- GeCrTe3, two-dimensional crystal: GGA-PBEsol net magnetic moment 0.60 μB/atom
- L12-ordered Fe3Pd, ferromagnetically ordered: SCAN net magnetic moment 2.29 μB/atom
- cubic MnPt2Al (Fm-3m, #225): rSCAN net magnetic moment 1.12 μB/atom
- tetragonal TiYAl2O6 (P4/mmm, #123), at p = 20 GPa: GGA-PBEsol net magnetic moment 0.10 μB/atom
- monoclinic CdMnSe2 (Cm, #8), +2.25% [001] uniaxial strain: PBE0 net magnetic moment 0.00 μB/atom
- orthorhombic Fe2CoNi5 (Pmmm, #47), -2.4% isotropic strain within the (100) plane: r2SCAN meta-GGA net magnetic moment 1.40 μB/atom
- CsCl-type iron rhodium: WC net magnetic moment 2.09 μB/atom; vs experiment: saturation moment per atom = 1.85 μB (CsCl-type, polycrystal, 52.0 at.% Rh; high-temperature ferromagnetic phase, extrapolated to 0 K, magnetization)
- orthorhombic CrMnTe2 (Pmma, #51), Pmma before structural optimization: GGA-PBEsol net magnetic moment 1.81 μB/atom